Computed values

compound; symmetry; case; method; remark; net magnetization [μB per atom]
RuCoNi(100) surface; C2/m, No. 12; slab thickness = 15.7 Å; HISS; -; 1.6
TlCrOsO6(11-20) surface; P312, No. 149; slab thickness = 7.6 Å; EV93; -; 0.1
MnPd10(001) surface; C2/m, No. 12; slab thickness = 17.7 Å; GAM; -; 0.4
MgFeIr2; Fm-3m, No. 225; -; LDA; -; 1.0
hexagonal gadolinium oxide(0001) surface; P-3m1, No. 164; slab thickness = 5.8 Å; r2SCAN; -; 2.8
MgGdAg; P-62m; -; BEEF-vdW; not the ground state; 2.5
MoFe2Pt3; P4/mmm; (101) surface, 10.5 Å film; HSE06; -; 1.3
FePd2Ni6; C2/m, No. 12; -; MS-PBEl; -; 0.9